With r²SCAN+rVV10, we obtain for the reaction Mo(NtBu)2(NMe2)* + H2 → MoH(NtBu)2* + HNMe2 on methylated amorphous SiO2 (a model of SiOCH), with 2.8 Si-CH3 and 1.4 OH per nm², carrying the product of O-H* + Mo(NtBu)2(NMe2)2 → O-Mo(NtBu)2(NMe2)* + HNMe2 (1.45 nm² cell) (remark: one patch of a glass that a learned potential made; the reference surface relaxed to a lower form; the slab may have a lower form) a dTS(H–N) of the bond formed in the reaction of 1.52 Å, a dTS(Mo–H) of the bond formed in the reaction of 1.94 Å, a H-H distance at the transition state, for a bond that the reaction breaks of 0.90 Å, a Mo–N separation at the saddle point for the bond that breaks of 2.12 Å, a lower bound on ν_imag of the transition state of 917 1/cm and a zero-point energy correction to the transition-state energy relative to the separated reactants of 0.11 eV.